r2SCAN predicts that CuTaO3 (C2/m) has an electrons' distance to the next band at their edge of 0.56 eV, a holes' least distance to the next band, among the states near their edge of 0.00 eV, a hole mass in the lightest direction of 14.13 mₑ, a hole mass in the heaviest direction of 36.64 mₑ, a distance from the holes' edge to the other spin's of 0.00 eV and a holes' distance to the next band at their edge of 0.31 eV.
r2SCAN+rVV10 gives Mg2GaPN4 (Pc) an electrons' distance to the next band at their edge of 1.71 eV, a holes' least distance to the next band, among the states near their edge of 0.18 eV, a hole mass in the lightest direction of 1.18 mₑ, a hole mass in the heaviest direction of 2.87 mₑ, a distance from the holes' edge to the other spin's of 0.00 eV and a holes' distance to the next band at their edge of 0.37 eV.